LDA run on magnesium cobalt sulfide (MgCo₂S₄) (Fd3̄m) finished: average electron effective mass = 0.59 m_e